First-principles data

Sc2NiRh5B2 [P4/mbm]; r2SCAN; enthalpy of formation -0.75 eV/atom